Simulation summary

| crystal | space group | theory | remark | alloy formation enthalpy from the C2/m parent compounds Al2Te5 and Ga2Te5 [meV per atom] |
|---|---|---|---|---|
| AlGaTe5 | P1 | LDA | doubtful: it includes the strain energy of another functional's geometry | 2.403 |